Simulation summary

With r2SCAN on r2SCAN+rVV10 geometries, we obtain for a surface Ru atom (bonded to H, O and 9 Ru, and to Si of the adsorbate; 1.0 Å below the adsorbate-free surface's top heavy atom) beside intact adsorbed SiH2(NEt2)2 on (2×2)-O_hcp/Ru(0001) at θ_O = 0.25 (θ = 0.57 nm⁻²) (remark: partly dissociated, with a bond stretched by over 18%; at best metastable, as a reacted form is lower; a bond of the surface opens) a ground-state QTAIM charge of Ru of 0.12 e and a Ru Bader charge (core-hole state, incl. hole charge) of -0.18 e.